We ran DFT (PBE) on the (10-10) C14 HfAl2 surface (4.5 Å film) and found that its work function is 3.9 eV. We ran DFT (r2SCAN) on a Va_Pt (q = 0) center in Ir7Pt in Cmmm (32-atom cell) and found that its density of states within about 0.4 eV of the Fermi level is 0.978 states/eV per atom. We ran HSE06@PBE on the (100) KAuS surface in Cmcm (9.4 Å film) and found that its calculated band gap is 2.9 eV. When ordered Sn0.5Si0.25Ge0.25O2 in P1 is calculated with SevenNet-0 (machine-learned potential), the bulk modulus is 18 GPa. When TiSnSSe3 in Pm is calculated with r²SCAN+D3(BJ), the density of states within about 0.2 eV of the Fermi level is 0.229 states/eV per atom. We ran DFT (r2SCAN) on the (11-20) In3P2As surface in P3m1 (6.2 Å film) and found that its surface energy is 0.7 J/m². When a freestanding sheet of ordered GaTe0.5Se0.25S0.25 is calculated with hybrid DFT (HSE06) (remark: doubtful), the ionization potential is 6.0 eV. When a Pt_Ni (q = 0) center (site 4 of 5) in IrPt2Ni5Si8 in Pm (32-atom cell) is calculated with DFT-LDA, the density of states within about 0.4 eV of the Fermi level is 0.252 states/eV per atom. When ordered NbW0.5Mo0.5S4 in P3m1 is calculated with PBE+D3(BJ) (remark: doubtful), the density of states within about 0.4 eV of the Fermi level is 0.350 states/eV per atom. We ran DFT (PBE) on CoZn4O5 in Immm (remark: doubtful) and found that its density of states within about 0.4 eV of the Fermi level is 0.318 states/eV per atom and its spin polarisation near the Fermi level is -86.43 %. When PdNiAgIn2 in P3m1 is calculated with DFT (PBEsol), the calculated band gap is 0.0 eV. When the (110) ordered Hf0.5Ti0.5N surface in P4/mmm (8.8 Å film) is calculated with DFT (PBE), the work function is 2.3 eV. We ran DFT (PBEsol) on the (11-20) surface of SrMn2P2 in P-3m1 (5.7 Å film) and found that its net magnetic moment is 1.0 μB per atom. When a freestanding sheet of PtPdSe2S2 in Pc (1 layer) is calculated with rev-vdW-DF2, the hole mass (harmonic mean over directions) is 0.921 m_e. We ran r²SCAN+D3(BJ)-ATM on a freestanding sheet of MoSSe in Pnma (4 layers) and found that its cleavage energy is 0.3 J/m². We ran PBE0@PBE on the (11-20) TlAlPAs surface in P3m1 (6.2 Å film) and found that its electron affinity is 4.1 eV. We ran DFT (PBEsol) on the (11-20) PbSnSTe surface in R3m (8.6 Å film) and found that its electron affinity is 3.7 eV. We ran hybrid DFT (HSE06) on the (0001) Sc2O3 surface in R-3c (9.6 Å film) and found that its electron affinity is 3.2 eV. When the (010) surface of GaAl4AsSb4 in P1 (6.5 Å film) is calculated with DFT (r2SCAN), the surface energy is 0.7 J/m². We ran PBE+D3(BJ) on a freestanding sheet of AlCl3 in C2/m (3 layers) and found that its cleavage energy is 0.2 J/m². When a Va_As (q = 0) center in tetragonal Fe2As in P4/nmm (24-atom cell) is calculated with DFT (PBE), the mean outward shift of the defect site's first shell of neighbours is -0.293 Å and the largest shift of a host atom is 0.588 Å. We ran hybrid DFT (HSE06) on an Au_Mg center (next to 1 S and 3 Se) in Mg2Cd4S5Se in P3m1 (1 in 6) and found that its calculated widest gap near the Fermi level is 1.708 eV and its calculated gap between filled and empty levels is 0.000 eV. When ordered Ga0.75Al0.25P0.75Sb0.25 in Cm is calculated with AM05, the volume is 23 Å³ per atom. We ran PET-OMat-S (machine-learned potential) on a N_C center in Zr2CS MAX phase in P6_3/mmc (1 in 8) and found that its substitution energy is -1.3 eV. We ran DFT (PBE) on the (100) ordered ReSi0.5Ge0.5 surface in P2_1 (9.6 Å film) and found that its density of states within about 0.2 eV of the Fermi level is 0.672 states/eV per atom. When a (110) film of AlSb (about 9 Å thick) is calculated with DFT (r2SCAN), the ionization potential is 5.1 eV. When Cd2AsI in R3m is calculated with mBJ, the calculated widest gap near the Fermi level is 0.608 eV and the calculated gap between filled and empty levels is 0.608 eV. We ran DFT (PBEsol) on the (010) marcasite FeTe2 surface (9.2 Å film) (remark: doubtful) and found that its mean distance to the nearest neighbour is 2.464 Å, its distance between the film's outermost nuclei is 8.063 Å and its shortest distance between two atoms is 2.397 Å. When the (11-20) InAlO3 surface in R3c (10.4 Å film) is calculated with DFT (PBE), the mean distance to the nearest neighbour is 1.922 Å, the distance between the film's outermost nuclei is 9.665 Å and the shortest distance between two atoms is 1.807 Å. We ran SevenNet-0 (machine-learned potential) on the (110) RuCo3Al4 surface in P4/mmm (4.1 Å film) and found that its surface energy is 2.2 J/m². When ordered KSnAs0.5Sb0.5 in P3m1 is calculated with DFT (PBE), the lowest optical phonon at the zone centre (negative if imaginary) is 30.54 cm⁻¹. We ran DFT (r2SCAN) on the (100) SiGe5 surface in I-4m2 (6.0 Å film, hydrogen-capped) and found that its electron affinity is 3.0 eV.